First-principles data

Task: estimate the PBE result for AsNb2P (P-6m2).
Answer: calculated band gap 0.00 eV